Simulation summary

According to r²SCAN, interstitial H in a-InGaZnO4 at a reduced density of 5.24 g/cm³ (charge +1, as a hydroxyl whose O is bonded to Ga at 1.87 Å, Zn at 2.00 Å, with the next O 1.93 Å from H) (remark: a learned potential made the glass; this method's wavenumbers just missed their lab check) has a harmonic O-H stretch wavenumber of 3500 cm-1, a O-H bond length of 0.977 Å and a Bader charge of H of 0.61 e. According to r²SCAN, interstitial H in amorphous In-Zn oxide (In:Zn = 1:5) (charge +1, as a hydroxyl whose O is bonded to Zn at 1.97 Å, Zn at 2.09 Å, Zn at 2.22 Å, with the next O 1.67 Å from H) (remark: a learned potential made the glass; this method's wavenumbers just missed their lab check) has a harmonic O-H stretch wavenumber of 3135 cm-1, a O-H bond length of 0.993 Å and a Bader charge of H of 0.60 e. At the r²SCAN level, a-In-Ga-Zn-O (In:Ga:Zn = 2:2:1) containing an H_i defect (charge +1, as a hydroxyl whose O is bonded to In at 2.32 Å, In at 2.34 Å, In at 2.35 Å, with the next O 1.8 Å from H) (remark: a learned potential made the glass; this method's wavenumbers just missed their lab check) shows a harmonic O-H stretch wavenumber of 3253 cm-1, a O-H bond length of 0.990 Å and a Bader charge of H of 0.61 e.